Compound, Symmetry, System, Theory, Result
Al₄Ir₂Rh, R3̄m, on the lattice of RhCo2Al4, HSE06, density of electronic states g(E) within roughly 0.2 eV on either side of the Fermi level 0.324 states/eV per atom
Ga₃ZrHf₂, Cmmm, +2.25% biaxial strain in the (001) plane, HSE06, density of electronic states g(E) within roughly 0.2 eV on either side of the Fermi level 0.557 states/eV per atom; strain energy 11.14 meV/atom; mean in-plane stress σ∥ (positive = tensile) 4.173 GPa